Task: estimate the transition-state theory on rev-vdW-DF2//r2SCAN+rVV10 result for the reaction N-H* + Ru(tmm)(CO)3 → N-Ru(CO)3(tmm·H)* (with one of the surface's NH2 pulled off it and onto the Ru in the product's settled form, so that the unit has no bond to the surface; Ru(tmm)(CO)3 = tricarbonyl(trimethylenemethane)ruthenium) on AlN(0001) with θ(NH2) = 0.75 and θ(NH3) = 0.25 per top-layer Al atom (1.00 nm² supercell, gas pressure 10 Pa) (remark: this method missed its lab check on sticking probabilities; a lower path may exist; a product has no bond to the surface, and might desorb; other bonds change too; the polar slab has an unscreened field; the product can fall back, so it assumes a further step that takes 1 s; with estimated vibrations).
Answer: common logarithm of the net per-site reaction rate in s⁻¹ at 150 °C, competition from other reactions ignored -30.0, common logarithm of the net per-site reaction rate in s⁻¹ at 250 °C, competition from other reactions ignored -26.7, common logarithm of the net per-site reaction rate in s⁻¹ at 350 °C, competition from other reactions ignored -24.4 and common logarithm of the net per-site reaction rate in s⁻¹ at 450 °C, competition from other reactions ignored -22.8

Task: estimate the optB88-vdW//rev-vdW-DF2 result for cyclo-C(CH3)(NCH3)N(CH3)Si adsorbed on Ir(111) (remark: the same calculation in rev-vdW-DF2 missed its lab check).
Answer: E_f (vs. CH4(g), NH3(g), SiH4(g), H2(g)) 1.70 eV

Task: estimate the PBEsol on r2SCAN geometries result for the hexagonal stacking inclusion, four layers thick, on (111) in cubic InAs (space group F-43m, #216) (both boundaries taken together) (remark: not checked against measurements).
Answer: planar fault energy 63.9 mJ/m²

Task: estimate the PBEsol ΔSCF on r2SCAN+rVV10 geometries result for an N atom (in C4H13N2Si; bonded to 2 C and Si; one of 2 alike) of reacted SiH(NMe2)3 (split into C4H13N2Si (on O) and C2H6N (on Si)) on dried amorphous SiO2, with strained, exposed Si and 1.4 free OH per nm² (coverage 0.69 per nm²) (remark: not checked against measurements; one small patch, and a learned potential made the glass; the surface is metastable, as it has a lower form; other products may be lower).
Answer: EB(N 1s) − EB(N 1s, N bonded to 2 C and Si in gas-phase SiH(NMe2)3) 0.37 eV